Compound & Symmetry & System & Functional & Frequency below which heat is carried in 100 nm grains (50%) [cm-1] & Frequency below which heat is carried in 100 nm grains (90%) [cm-1] \\
\hline
As$_{2}$CuGa$_{3}$Te$_{2}$ & P$\bar{4}$m2, No. 115 & at 300 K & r²SCAN+rVV10 & 64 & 121 \\
scandium vanadium telluride (Sc$_{2}$VTe$_{4}$) & Cm, No. 8 & at 600 K & r²SCAN+rVV10 & 50 & 91 \\
Cu2ScInO4 & P-3m1 & at 300 K & DFT-r2SCAN & 93 & 249 \\
Ge$_{2}$Na$_{4}$PbS$_{6}$ & C2, No. 5 & at 300 K & DFT-r2SCAN & 37 & 184 \\